DFT results

According to LAK on r2SCAN geometries, an O atom (bonded to 1 In and 2 Ga at 1.86 to 2.23 Å) in amorphous In-Ga-Zn-O (In:Ga:Zn = 2:3:1) (pristine structure from quench run 6) (remark: such values missed their lab check; a learned potential made the glass) has a ¹⁷O NMR quadrupolar coupling parameter C_Q of 4.84 MHz.
According to r2SCAN with semicore states, an O atom (bonded to 2 In and 2 Zn at 1.88 to 2.24 Å) in amorphous In-Zn-O with In:Zn = 2:1 (pristine structure from quench run 7) (remark: such values missed their lab check; a learned potential made the glass) has a ¹⁷O NMR quadrupolar coupling parameter C_Q of -1.26 MHz.
At the r2SCAN level, an O atom (bonded to 3 In and 1 Ga; 2.27 Å from the defect) at an O vacancy holding one H (charge -1; as H on metal; the missing O was bonded to 3 In and 1 Ga; nearest metals Ga at 1.8 Å, In at 2.2 Å, In at 2.4 Å, In at 2.7 Å and Ga at 2.8 Å) in amorphous In-Ga-O with In:Ga = 1:2 (remark: such values missed their lab check; a learned potential made the glass; metals trap two of the electrons, and in HSE06 such forms are almost never as stable as charge +1; includes a lasting rearrangement of the glass) shows a ¹⁷O NMR quadrupolar coupling parameter C_Q of 2.69 MHz and an electric field gradient asymmetry parameter of 0.38.
At the LAK on r2SCAN geometries level, an O atom (bonded to 1 Ga and 2 Zn at 1.86 to 1.89 Å) in amorphous In-Ga-Zn oxide (In:Ga:Zn = 1:3:6) (defect-free, quenched sample 8) (remark: such values missed their lab check; a learned potential made the glass) shows a ¹⁷O NMR quadrupolar coupling parameter C_Q of 4.68 MHz.
At the LAK on r2SCAN geometries level, an O atom (bonded to 3 In; 3.68 Å from the defect) at interstitial H (charge -1; as a hydroxyl; nearest metals Zn at 2.4 Å, In at 2.6 Å, Ga at 2.6 Å, In at 2.7 Å and In at 2.9 Å) in amorphous In-Ga-Zn-O (In:Ga:Zn = 3:1:1) (remark: such values missed their lab check; a learned potential made the glass; metals trap two of the electrons, and in HSE06 such forms are almost never as stable as charge +1; includes a lasting rearrangement of the glass) shows a ¹⁷O NMR quadrupolar coupling parameter C_Q of 4.23 MHz.
At the r2SCAN with semicore states level, an O atom (bonded to 1 Ga and 2 Zn at 1.78 to 1.98 Å) in amorphous Ga-Zn oxide (Ga:Zn = 2:1) (defect-free, quenched sample 7) (remark: such values missed their lab check; a learned potential made the glass) shows a ¹⁷O NMR quadrupolar coupling parameter C_Q of 5.21 MHz.
According to r2SCAN, an O atom (bonded to 3 In and 1 Ga; 2.80 Å from the defect) at an O vacancy (charge 0; the missing O was bonded to 2 In and 1 Ga; nearest metals Ga at 1.7 Å, In at 1.9 Å, In at 2.4 Å, In at 3.0 Å and Ga at 3.1 Å) in amorphous In-Ga-O with In:Ga = 2:1 (remark: such values missed their lab check; a learned potential made the glass) has a ¹⁷O NMR quadrupolar coupling parameter C_Q of 3.14 MHz and an electric field gradient asymmetry parameter of 0.37.
At the HSE06 on r2SCAN geometries level, an O atom (bonded to 4 In; 2.79 Å from the defect) at an O vacancy (charge 0; the missing O was bonded to 3 In; nearest metals In at 1.5 Å, In at 1.9 Å, In at 2.7 Å, In at 2.8 Å and Zn at 2.9 Å) in amorphous In-Zn-O with In:Zn = 5:1 (remark: such values missed their lab check; a learned potential made the glass) shows a ¹⁷O NMR quadrupolar coupling parameter C_Q of 2.63 MHz.
At the r2SCAN level, an O atom (bonded to 3 Ga; 1.94 Å from the defect) at an O vacancy with one H 4.1 Å away (charge +1; as H on metal; the missing O was bonded to 3 Ga; the metals nearest to the vacant site are Ga at 2.2 Å, Ga at 2.6 Å, Ga at 2.9 Å, Ga at 3.1 Å and Ga at 3.1 Å) in amorphous In-Ga oxide (In:Ga = 1:5) (remark: such values missed their lab check; a learned potential made the glass) shows a ¹⁷O NMR quadrupolar coupling parameter C_Q of 5.54 MHz and an electric field gradient asymmetry parameter of 0.22.
According to r2SCAN, an O atom (bonded to 2 In and 1 Ga; 1.99 Å from the defect) at interstitial H (charge -1; as a hydroxyl; nearest metals Ga at 2.3 Å, In at 2.6 Å, In at 2.8 Å, Ga at 3.0 Å and In at 3.3 Å) in amorphous In-Ga-O with In:Ga = 3:1 (remark: such values missed their lab check; a learned potential made the glass; the structure isn't a minimum in HSE06; it may ionize in a larger cell; metals trap two of the electrons, and in HSE06 such forms are almost never as stable as charge +1; includes a lasting rearrangement of the glass) has a ¹⁷O NMR quadrupolar coupling parameter C_Q of 5.59 MHz and an electric field gradient asymmetry parameter of 0.55.
At the HSE06 on r2SCAN geometries level, an O atom (bonded to 1 In and 3 Zn; 2.93 Å from the defect) at interstitial H (charge +1; as a hydroxyl; nearest metals Zn at 2.4 Å, Zn at 2.4 Å, Zn at 2.6 Å, Zn at 2.6 Å and In at 2.7 Å) in amorphous In-Zn-O with In:Zn = 1:5 (remark: such values missed their lab check; a learned potential made the glass) shows a ¹⁷O NMR quadrupolar coupling parameter C_Q of 1.20 MHz.
At the HSE06 on r2SCAN geometries level, an O atom (bonded to 1 In, 2 Ga and 1 Zn; 3.02 Å from the defect) at an O vacancy (charge 0; the missing O was bonded to 1 In and 2 Ga; nearest metals In at 1.2 Å, Ga at 1.6 Å, Ga at 3.2 Å, Ga at 3.3 Å and Ga at 3.4 Å) in amorphous In-Ga-Zn-O (In:Ga:Zn = 1:4:1) (remark: such values missed their lab check; a learned potential made the glass; includes a lasting rearrangement of the glass) shows a ¹⁷O NMR quadrupolar coupling parameter C_Q of -3.94 MHz.
According to HSE06 on r2SCAN geometries, an O atom (bonded to 1 In and 2 Zn; 3.99 Å from the defect) at an O vacancy holding one H (charge +1; as H on metal; the missing O was bonded to 1 In and 3 Zn; nearest metals Zn at 1.7 Å, Zn at 2.0 Å, Zn at 2.3 Å, In at 2.8 Å and In at 3.1 Å) in amorphous In-Zn-O with In:Zn = 1:2 (remark: such values missed their lab check; a learned potential made the glass; includes a lasting rearrangement of the glass) has a ¹⁷O NMR quadrupolar coupling parameter C_Q of 4.56 MHz.
According to LAK on r2SCAN geometries, an O atom (of a hydroxyl; neighbours Zn at 1.90 Å (which has 4 O), Zn at 2.03 Å (4 O), In at 2.35 Å (5 O); H at 1.002 Å; 1.0 Å from the defect) at interstitial H (charge +1; as a hydroxyl; nearest metals Zn at 2.5 Å, Zn at 2.5 Å, In at 2.7 Å, In at 3.0 Å and In at 3.0 Å) in amorphous In-Zn oxide (In:Zn = 1:1) (remark: such values missed their lab check; a learned potential made the glass) has a ¹⁷O NMR quadrupolar coupling parameter C_Q of -4.51 MHz and an electric field gradient asymmetry parameter of 0.09.
According to LAK on r2SCAN geometries, an O atom (bonded to 3 Ga at 1.81 to 2.09 Å) in am-Ga2O3 (pristine structure from quench run 5) (remark: such values missed their lab check; a learned potential made the glass; the sign means little, as η is near 1) has a ¹⁷O NMR quadrupolar coupling parameter C_Q of -4.77 MHz.
At the r2SCAN level, an O atom (neighbours Zn at 1.97 Å (which has 3 O), Ga at 1.97 Å (5 O), Zn at 2.03 Å (4 O), In at 2.19 Å (6 O); 2.66 Å from the defect) at an O vacancy with one H 3.4 Å away (charge -1; as H on metal; the missing O was bonded to 1 Ga and 2 Zn; the metals nearest to the vacant site are Zn at 1.6 Å, Zn at 1.7 Å, Zn at 2.1 Å, Zn at 2.2 Å and Zn at 3.3 Å) in amorphous In-Ga-Zn oxide (In:Ga:Zn = 1:1:4) (remark: such values missed their lab check; a learned potential made the glass; it may ionize in a larger cell; metals trap two of the electrons, and in HSE06 such forms are almost never as stable as charge +1; includes a lasting rearrangement of the glass) shows a ¹⁷O NMR quadrupolar coupling parameter C_Q of -2.52 MHz and an electric field gradient asymmetry parameter of 0.38.